Calculated properties

## lead sulfide (space group Cmcm)
HSE06@PBE results
calculated smallest direct gap: 1.540 eV
experiment: PbS (rocksalt, Fm-3m): smallest direct gap 0.41 eV (300 K)

## CdMnO2 (space group R-3m), at 5 GPa
LDA results
remark: doubtful
density of states within about 0.2 eV of the Fermi level: 0.179 states/eV per atom
spin polarisation near the Fermi level: 82.86 %